First-principles data

When triclinic C18H4F4N4Se4 in #2 is calculated with r²SCAN+D3(BJ), the E_form is -0.09 eV per atom. When monoclinic ordered CuIn0.5Al0.5O2 in #10 is calculated with DFT-PBEsol, the lowest Γ-point phonon frequency excluding acoustic modes (imaginary reported as negative) is 53.83 cm⁻¹. When monoclinic C10H10Br4N2Zn in #14 (in the C10H10Cl4N2Zn lattice) is calculated with r²SCAN+D3(BJ) (remark: doubtful), the directionally averaged hole effective mass (harmonic mean) is 3.354 m0. We ran hybrid DFT (HSE06) on tetragonal MnPd3Co3Pt in #99 (in the MnFe3Co3Pt lattice) (remark: doubtful: it relaxed to a cell whose proportions differ from the given one's by over 8%) and found that its computed band gap is 0.00 eV. When monoclinic C6H4Br2O2Se in #7 is calculated with r²SCAN+D3(BJ), the E_form is -0.14 eV per atom. When cubic Rb2LiNF6 in #225 is calculated with rVV10, the E_form is -1.78 eV per atom. We ran DFT-PBEsol on FrK2NbO4 in I-42m (+1.5% shear strain between [110] and [001]) and found that its directionally averaged hole effective mass (harmonic mean) is 2.661 m0, its E_strained − E_unstrained is 0.169 meV/atom and its shear stress is 0.179 GPa. When BaZnGa2Al in I-4m2 is calculated with hybrid DFT (HSE06) (remark: doubtful: it includes the strain energy of another functional's geometry), the E_form is -0.41 eV per atom. When tetragonal ordered Mg1.5Hg0.5Au in #123 (in the Mg3IrAu2 lattice) is calculated with PET-OMat-S (machine-learned potential), the bulk modulus is 115 GPa. We ran DFT (r2SCAN) on monoclinic RuPd3Ge4 in #6 (+3% (001) biaxial strain) and found that its electronic density of states near the Fermi level (within about 0.2 eV) is 0.402 states/eV per atom, its E_strained − E_unstrained is 17.41 meV/atom and its mean in-plane stress σ∥ (positive = tensile) is 5.724 GPa. When trigonal BaDyO6I in #149 is calculated with DFT (r2SCAN) (remark: doubtful: the cell isn't fully relaxed), the cell volume per atom is 16.8 Å³ per atom. We ran SevenNet-l3i5 (machine-learned potential) on Cd2AuZn3 in R-3m (-1% biaxial strain in the (0001) plane) and found that its cell volume per atom is 17.7 Å³ per atom.